First-principles data

BeAsP (C2/c) / HSE06 / heat of formation -0.3 eV/atom
SbTe4 (R-3m) / G₀W₀@r2SCAN / hot-electron lifetime at 2 eV (G0W0) 6.1 fs / single-shot GW inelastic MFP of excited electrons at 2 eV 4.9 nm / single-shot GW inelastic MFP of excited electrons at 5 eV 4.0 nm / hot-hole lifetime at 2 eV (G0W0) 6.5 fs / hot-hole inelastic mean free path λh at 2 eV from one-shot GW 7.9 nm
AuCuAgY₃Te₆ (P1) / perturbation theory (r2SCAN) / electronic contribution to the dielectric constant as entered in AMSET 9.9
GaBeNS (Pca2₁) / r2SCAN / bulk modulus K 137 GPa
AlB2 (P6/mmm) / r2SCAN / direction-averaged CLTE at 300 K (full QHA with r2SCAN) 10.8 ppm/°C / absolute ratio of negative- to positive-Grüneisen mode contributions to thermal expansion at 300 K, calculated with r²SCAN 0.00 %
Ta₂Bi₄PbO₁₁Te (P2₁) / r2SCAN / calculated band gap 0.1 eV
Al₄CaAs₄ (P3̄m1) / a learned potential, at 300 K with vibrations, on a structure that the potential relaxed and DFT didn't / V(300 K) from an ML potential including phonons 23.07 Å3/atom
Ag₃Pd₂Hf (116) surface (P4/mmm) / PBEsol / surface energy 1.5 J/m^2